Within Boltzmann equation in r²SCAN, orthorhombic CsSbTeO6 in #74 is found to have a r2SCAN BTE coherent share of κ_lat at room temperature of 5.69 %, a lattice thermal conductivity anisotropy ratio κ_max/κ_min at room temperature (BTE, r2SCAN) of 1.18, a lattice thermal conductivity along the least conductive direction at room temperature (BTE, r2SCAN) of 5.58 W/(m·K), a ⟨Γ/ω⟩ (phonon BTE, r2SCAN, 300 K) of 1.39 % and a mean phonon thermal conductivity at room temperature calculated with the r2SCAN functional of 6.01 W/(m·K).

AuInS2 in I-42d was studied in DFT (r2SCAN), where its calculated density equals 6.46 g/cc, its energy relative to competing phases equals 145 meV per atom, its cohesion energy equals 3.32 eV/atom and its density of states at the Fermi level equals 0.01 per eV per atom.

spinel Mg2GeO4 (spin-restricted) was studied in DFT (r2SCAN), where its bulk modulus K equals 177 GPa. Experiment gives Mg2GeO4 (spinel, Fd-3m) a bulk modulus of 179 GPa (single crystal, 298 K, adiabatic).

Gd6MnPo2 in P-62m was studied in DFT (r2SCAN), where its net spin moment equals 4.98 μB per atom.

Within DFT (r2SCAN), hexagonal Sc-Al compound Sc2Al in #194 is found to have a bulk modulus K of 74 GPa.

Within DFT (r2SCAN), tetragonal EuLi2GeSe4(110) surface in #121 is found to have a γ_surf of 0.46 J/m^2.

monoclinic hafnium tungsten oxide (HfW2O8) in #15 was studied in DFT (r2SCAN), where its bulk modulus K equals 106 GPa. Measurements on HfW2O8 (α, P213) find a bulk modulus of 69 GPa (298 K).

Within DFT (r2SCAN), cubic titanium thallium carbide (Ti3TlC) in #221 is found to have a maximum magnetic moment on an individual atom of 0.27 Bohr magnetons, a μ_0M_s of 0.00 T, a magnitude of the spin polarisation P at the Fermi energy of 0.00 % and an energetic preference for ferromagnetism over the lowest-lying alternative ordering of -6 meV per magnetic atom.

Within r²SCAN+rVV10, monoclinic Al2Ag2Te3Se in #5 is found to have an IIR of the most intense line of 575 km/mol per formula unit, a total IR intensity per unit volume of 7.93 km/mol per Å³, a fraction of the total IR intensity in the strongest line of 32 % and a maximum phonon frequency ω_max at the Gamma point (no NAC) of 344 cm⁻¹.

Within r²SCAN+rVV10, tetragonal Mg-Ag compound Mg3Ag2 in #139 is found to have a net spin moment of 0.00 μB per atom.

FeSi-type RuGe was studied in DFT (r2SCAN), where its elastic shear modulus equals 90 GPa and its modulus of elasticity equals 232 GPa.

Within phonons alone in r²SCAN, at 300 K, tetragonal Sc4GeS2 in #139 (spin-orbit: if heavy) is found to have an intrinsic (phonon-limited) resistivity ρ at room temperature of 40.40 μΩ cm and an electron MFP at room temperature (r²SCAN, incl. SOC correction if any) of 5.6 nm.

orthorhombic MgTeO4 in #60 was studied in DFT (r2SCAN), where its phononic thermal conductivity κph parallel to the crystallographic a axis at room temperature from the BTE at the r2SCAN level equals 7.17 W/(m·K), its b-axis κl at room temperature obtained by solving the BTE with the r²SCAN functional equals 6.41 W/(m·K), its c-axis lattice thermal conductivity at room temperature from the Boltzmann transport equation with r2SCAN equals 10.30 W/(m·K), its κ-weighted median phonon MFP (r2SCAN, BTE, 300 K) equals 47.2 nm, its r2SCAN-BTE orientationally averaged lattice thermal conductivity at room temperature in the isotopically pure limit equals 8.11 W/(m·K) and its four-phonon contribution to the total scattering rate of heat-carrying phonons at room temperature (BTE, r2SCAN) equals 2.9 %.

hexagonal Th-Mn-Hg compound Th6MnHg2(11-21) surface in #189 was studied in DFT (r2SCAN), where its γ_surf equals 1.10 J/m^2.

Within HSE06, on the structure from r²SCAN+U, β-Mo3Fe2O12 is found to have a high-frequency dielectric constant of 3.61.

Within r²SCANh, hexagonal indium gallium selenide (InGaSe3) in #169 is found to have an enthalpy of formation of -0.74 eV/atom.